DFT results

CH3CH2I* → CH2CH2I* + H* on Ru(0001) by optB88-vdW//rev-vdW-DF2 (remark: the same calculation in rev-vdW-DF2 missed its lab check; the saddle is mainly another motion than the bond's breaking; a reactant or product has no intact minimum; further bonds break past the saddle) -> Ea from the adsorbed reactant 0.11 eV, transition-state level on the energy profile, with the gas-phase reactant as zero -1.28 eV
C2H6* → C2H5* + H* on Rh(111) by RPBE//rev-vdW-DF2 (remark: the reactant is unbound in this method, so this means little) -> Ea from the adsorbed reactant 0.85 eV
CH2NH* → CH2* + NH* on Si-terminated tetragonal MoSi2(112) by r²SCAN+rVV10//rev-vdW-DF2 (remark: the same calculation in rev-vdW-DF2 missed its lab check; the surface itself rearranges) -> Ea from the adsorbed reactant 1.50 eV, transition-state level on the energy profile, with the gas-phase reactant as zero -0.48 eV
the reaction SiH2I2* → SiH2I* + I* on Si-terminated NbSi2(10-12) by r²SCAN+rVV10//rev-vdW-DF2 (remark: the same calculation in rev-vdW-DF2 missed its lab check; an adsorbate has partly split; it probably has a faster way to split) -> Ea from the adsorbed reactant 0.00 eV
H loss from cyclo[C(CHCH)CHCHCHCHCH]* to the surface, giving cyclo[C(CCH)CHCHCHCHCH]* + H*, on Mo(110) by rev-vdW-DF2 (remark: this method missed its lab check) -> Ea from the adsorbed reactant 0.48 eV
the reaction WO2* → WO* + O* on Si-terminated tetragonal WSi2(112) by optB88-vdW//rev-vdW-DF2 (remark: the same calculation in rev-vdW-DF2 missed its lab check; the surface itself rearranges) -> Ea from the adsorbed reactant 1.37 eV
the reaction CH2CH* → CH2C* + H* on Si-terminated NiSi2(111) by rev-vdW-DF2 (remark: this method missed its lab check) -> Ea from the adsorbed reactant 1.48 eV
dissociation of Al(Me-amd)Cl* into Al(Me-amd)* and Cl* on Al/Rh-terminated RhAl(110), Me-amd: N,N'-dimethylacetamidinate by optB88-vdW//rev-vdW-DF2 (remark: the same calculation in rev-vdW-DF2 missed its lab check) -> Ea from the adsorbed reactant 0.42 eV
the reaction H2* → 2 H* on Ir(111) precovered with 13.6 F per nm², 1.03 nm² cell by RPBE//rev-vdW-DF2 -> Ea from the adsorbed reactant 0.35 eV, reverse barrier referenced to the products adsorbed separately 0.33 eV, transition-state level on the energy profile, with the gas-phase reactant as zero -0.14 eV
surface reaction SiHI_ads → SiH_ads + I_ads on C54-type TiSi2(131) terminated by both Si and Ti atoms (axis convention a < b < c) by optB88-vdW//rev-vdW-DF2 (remark: the same calculation in rev-vdW-DF2 missed its lab check) -> Ea from the adsorbed reactant 0.03 eV
CHC* → CH* + C* on N/Ti-terminated TiN(100) by RPBE//rev-vdW-DF2 -> Ea from the adsorbed reactant 2.50 eV
reaction EtCpH* → (EtCp)* + H* on Si-terminated CoSi2(111), EtCpH: 1-ethylcyclopentadiene by rev-vdW-DF2 (remark: this method missed its lab check) -> Ea from the adsorbed reactant 0.82 eV, transition-state level on the energy profile, with the gas-phase reactant as zero -0.36 eV
decomposition of adsorbed cyclo[CH2CH2CH2CHCH2CH2CHCH] to adsorbed 1,5-cyclooctadiene and adsorbed H on Cu(111), cod: 1,5-cyclooctadiene by RPBE//rev-vdW-DF2 -> Ea from the adsorbed reactant 0.38 eV
the reaction CH3NHC* → CH3NC* + H* on Ni-terminated δ-Ni2Si(100) (axes b < a < c) by rev-vdW-DF2 (remark: this method missed its lab check) -> Ea from the adsorbed reactant 1.07 eV
surface reaction Hf(NH2)Cl3_ads → HfCl3_ads + NH2_ads at the Hf/N-terminated (100) surface of HfN by RPBE//rev-vdW-DF2 (remark: the program warned about an electronic state) -> Ea from the adsorbed reactant 1.56 eV
dissociation of adsorbed Al(C2H5)2I into Al(C2H5)2* and I* on Al-terminated Al3Ta(110) by RPBE//rev-vdW-DF2 -> Ea from the adsorbed reactant 0.27 eV, transition-state level on the energy profile, with the gas-phase reactant as zero -0.32 eV